DFT results

gas-phase reaction Co2Cl4 → 2 CoCl2; rev-vdW-DF2//PBE0-D3(BJ) (remark: not checked against measurements; a ground state's spin is unsure); reaction enthalpy for dissociation at 298 K 111.1 kJ mol⁻¹
RuH(PF3)4* on mixed Ru/Si-terminated RuSi(110) (CsCl structure); rev-vdW-DF2 (remark: some starts fell apart, so it may be short-lived); net adsorbate charge (Bader partitioning of the electron density) -0.15 e; adsorption-induced work function change at a coverage of one adsorbate per 1.7 nm² -0.12 eV; highest unscaled harmonic adsorbate frequency ω_max 1293 cm^-1
interstitially incorporated Cu in H-containing amorphous SiBCN (8% H), charge +1, mean over cells; PBEsol on r²SCAN geometries (remark: not checked against measurements; the glass is a bond-switching model; the guest binds to a flaw of the glass in some cells; may be too low, as a lower state was found); barrier to diffuse 10 Å from its lowest-energy site 1.97 eV
1T-ZrS2 (monolayer, free-standing), defect: Ni adatom; dielectric-dependent range-separated hybrid r²SCAN (remark: such values missed their lab check); transition level ε(+2/+1) measured from the VBM 0.69 eV; transition level ε(+2/+1) measured down from the CBM 2.17 eV; position of the +2/+1 defect transition level relative to E_vac -6.82 eV; transition level ε(+1/0) measured from the VBM 1.40 eV; transition level ε(+1/0) measured down from the CBM 1.45 eV; position of the +1/0 defect transition level relative to E_vac -6.10 eV
adsorbed CH3C(CH)CH2 on Al-terminated Al3Ta(110); optB88-vdW//rev-vdW-DF2 (remark: the same calculation in rev-vdW-DF2 missed its lab check); formation energy with CH4(g) and H2(g) as reference states 3.67 eV
Ge–Ge scission by F⁻ in aqueous media (germanium modeled as the GeHF2–GeH3 cluster), 3 further explicit waters, etchant at 1 mol/L, associative path; r²SCAN-D4/SMD//B3LYP-D4 (remark: this method missed its lab check; the change with temperature is unreliable; B3LYP-D4 and ωB97M-V disagree, so the saddle may be misplaced; ωB97M-V's barriers for Ge and SiGe are far above those from measured etch rates); log10 of the per-bond transition state theory rate in s⁻¹ at 80 °C in 1 M etchant -5.6
polar Pca2₁ ZrO2 containing Gd on 6.25% of cation sites together with compensating O-site vacancies on 1.56% of O sites, (001) film at +3% biaxial strain, one quasi-random Zr30Gd2O63 cell, single domain, axis 1 the long one and 3 along the polarization as counted from fluorite; r²SCAN+rVV10 (remark: not checked against measurements); stiffness tensor element c11 176 GPa; stiffness tensor element c22 322 GPa; stiffness tensor element c33 327 GPa; stiffness tensor element c23 101 GPa; stiffness tensor element c13 59 GPa; stiffness tensor element c12 35 GPa
HfO2 (T phase, P42/nmc symmetry), clamped to the polar phase's (011) plane at +3% biaxial strain, in its own lowest orientation; PBEsol (remark: the same calculation in r2SCAN+rVV10 missed its lab check; the tetragonal cell is distorted, and is tetragonal only on average); total energy relative to the ferroelectric orthorhombic (Pca2_1) film 50.5 meV per formula unit